Simulation summary

| Formula | Case | Theory | Remark | Result |
|---|---|---|---|---|
| Ta→Al substitution (Ta in place of Al) at the Σ3 (112)[1-10] symmetric tilt GB in CsCl-structure RhAl | one solute atom per 0.87 nm² | DFT-r2SCAN | not checked against measurements | Δ(2γ_int) per solute atom in the Rice-Wang model, solute in the as-cleaved position (negative = embrittling) 0.60 eV; segregation-induced change in ideal work of fracture per unit area, solute staying at its as-cleaved site 0.11 J m⁻²; solute segregation energy to the free surface of RhAl, substitutional bulk reference, no migration to another surface site after cleavage (negative favours segregation) -0.09 eV |
| Cu (fcc) sigma-3 (111)[1-10] symmetric tilt grain boundary containing Be | one solute atom per 0.66 nm² | DFT-r2SCAN | only its sign was checked against measurements | Rice-Wang change in work of separation per solute atom, solute at its most stable site on either fracture surface (negative if embrittling) 0.02 eV; ΔW<sub>sep</sub> (solute at its lowest-energy fracture-surface site) 0.00 J m⁻² |